Simulation summary

Crystal	Symmetry	System	Method	Calculated band gap E$_{g}$ [eV]	observed
Al$_{3}$In$_{3}$N$_{5}$Sb	P3m1	-	r2SCAN	0.00	-
AsBi$_{3}$Rh$_{4}$Ti$_{4}$	P-43m	-	revTPSS	0.82	-
C6H3F3	C2/c	-	HSE06+D3	5.68	-
CdF$_{6}$Hf	P-3	-	WC	3.77	-
copper indium selenide	Cmmm	ordering with P2/m symmetry, 67% of pairs unlike	HSE06	0.00	CuInSe2 (chalcopyrite, I-42d): band gap 1.04 eV
ZrMo2O8	P-3m1	-	TM	3.23	-
MgRu$_{2}$Ta	P4/mmm	-	HSE06	0.00	-
TaPtTe4	P2/m	-	r2SCAN+rVV10	0.00	-